| Formula | Case | Theory | Remark | Out-of-plane polar cation-anion offset in cation plane 2 [Å] | Out-of-plane polar cation-anion offset in cation plane 3 [Å] | Out-of-plane polar cation-anion offset in cation plane 4 [Å] | Out-of-plane polar cation-anion offset in cation plane 5 [Å] | Out-of-plane polar cation-anion offset in cation plane 6 [Å] | Out-of-plane polar cation-anion offset in cation plane 7 [Å] |
|---|---|---|---|---|---|---|---|---|---|
| ferroelectric orthorhombic (Pca2_1) ZrO2 (001) film sandwiched between short-circuited NiO2-terminated LaNiO3(001) electrodes | 8 cation planes thick, cubic perovskite LaNiO3 strained to fit the film, abrupt single-domain model, polarization counted from cubic fluorite, planes counted from the interface that the polarization points away from | r²SCAN+rVV10 | not checked against measurements; the electrode is strained by up to 5.7%; an electrode reconstructed | 0.23 | 0.27 | 0.28 | 0.28 | 0.29 | 0.31 |